Simulation summary

formula & symmetry & case & theory & remark & result \\
\hline
sapphire (Al2O3) & - & aluminum self-interstitial (Al_i), charge +1, C3 symmetry, atom: the defect's Al, with 6 O and 2 Al as neighbours & r²SCAN & - & on-site IFC along the stiffest principal axis (rest of the lattice fixed) 35.4 eV/Å²; on-site IFC (intermediate axis, other atoms fixed) 9.88 eV/Å²; on-site force constant along the softest direction (all other atoms fixed) 9.83 eV/Å² \\
wurtzite AlN & P63mc & S on N's site next to Zr on Al's site, charge 0, spin 1, about C3v symmetry, nucleus: Al with 4 N at 1.83 to 1.91 Å, 3.2 Å from the atom with the most spin, mean of 6 alike & DD-PBE0 on HSE06 geometries & the isotropic part lacks core polarization & isotropic hyperfine parameter a for ²⁷Al 3.34 MHz; axial part b of the aluminum-27 hyperfine interaction (A∥ = A_iso + 2b) -0.54 MHz \\
bixbyite In2O3 & Ia-3, #206 & oxygen self-interstitial paired with an interstitial hydrogen atom (O_i–H_i), spin-polarized, total moment 1 μB at charge state +2 and 0 μB at charge state +1, not the lowest-energy structure but a metastable one at charge state +1 & HSE & the pair isn't bound at some charges; from an extrapolated curve; such barriers missed their lab check, and real ones can be far lower & E_b (Marcus), electron capture, q = +2 0.06 eV \\
amorphous oxide of Ga and Zn in the atomic ratio 1:2 & - & O atom (bonded to 1 Ga and 3 Zn; 3.44 Å from the defect) at interstitial H (charge -1; as a hydroxyl; nearest metals Zn at 2.2 Å, Zn at 2.4 Å, Zn at 2.4 Å, Zn at 2.5 Å and Zn at 2.6 Å) & r²SCAN & not checked against measurements; a learned potential made the glass; metals trap two of the electrons, and in HSE06 such forms are almost never as stable as charge +1; includes a lasting rearrangement of the glass; without the cell's charged background, about 0.2 eV higher per unit of positive charge; with the core hole its sign may differ & O 1s BE shift (initial state only) vs. mean O BE of the defect-free film 0.02 eV; initial-state O 1s core-level binding energy shift relative to the same atom in the defect-free structure -0.16 eV \\